Computed values

Task: estimate the HISS result for V_O in a-InGaZnO₄ (cooling rate 3 K/ps) (sample mean, E_F at the conduction-band edge, referenced to ½O₂) (remark: a learned potential made the glass; not checked against measurements).
Answer: E_form,min + E_mig (long-range), charge +2 4.87 eV